Simulation summary

## MnBe5Te6 in #8
SCAN+rVV10 results
remark: doubtful: it includes the strain energy of another functional's geometry
energy relative to the composition-weighted average of BeTe and MnTe in their F-43m forms: 19.67 meV atom⁻¹